Computed values

Compound & Case & Method & Remark & Areal number density of film Hf to electrode B contacts [per nm²] & Shortest Hf(film)–B(electrode) distance [Å] & Interatomic distance averaged over Hf(film)···B(electrode) contacts [Å] \\
\hline
a shorted capacitor of polar (Pca21) Hf0.5Zr0.5O2 (001) between B-ended TiB2(0001) electrodes & 8 cation planes thick, ordered alloy, AlB2-type TiB2 strained to fit the film, abrupt single-domain model, polarization counted from cubic fluorite, at the interface that the polarization points away from & r2SCAN+rVV10 & not checked against measurements & 12.6 & 2.67 & 2.94 \\